* Y4Cu2AuZn (space group R-3m): r2SCAN bulk modulus B$_{0}$ 77 GPa
* AgCsTe$_{2}$Tl (space group C2/m): r²SCAN+rVV10 principal EFG component V$_{zz}$ at the Cs site -3.95 ×10²¹ V/m², Cs quadrupolar asymmetry parameter η$_{Q}$ 0.73, modulus of the cesium nuclear quadrupole coupling e²Qq/h 0.328 MHz, highest zero-field quadrupole resonance frequency of the Cs nuclei 0.066 MHz, principal EFG component V$_{zz}$ at the Tl site 24.7 ×10²¹ V/m², Tl quadrupolar asymmetry parameter η$_{Q}$ 0.07